DFT results

antifluorite sodium telluride, uniaxial [111] strain of +2.4%, laterally clamped by PBE (remark: without LO-TO splitting) → highest-frequency Γ mode without LO–TO splitting 147 cm⁻¹